1. hexagonal NbMoCo4 (space group P-6m2), point defect V_Nb^{×}, 36-atom supercell, referenced to the pure elements: r2SCAN meta-GGA (remark: doubtful: the cells may be in different spin or electronic states, so their differences needn't come from the stated change) formation enthalpy -1.24 eV
2. Hf4ZnN2 (space group P21/m), neutral Hf-on-Zn antisite, 28-atom cell, from the pure elements: DFT (PBEsol) formation enthalpy 2.98 eV
3. tetragonal Sr2AuZn4Al3 (space group P-4m2), point defect V_Sr^{×}, 40-atom supercell, referenced to the pure elements: r2SCAN+SOC formation enthalpy 2.99 eV
4. tetragonal Mo2CrPtN (space group P4/mmm), point defect V_Pt^{×}, 30-atom supercell, referenced to the pure elements: DFT (PBEsol) formation enthalpy 2.96 eV